1. wurtzite cadmium sulphide, uniaxial [0001] strain of -1%: DFT (r2SCAN) ε(0) 8.9; vs lab value: unstrained CdS (hexagonal, P63mc): static permittivity = 8.9 (single crystal)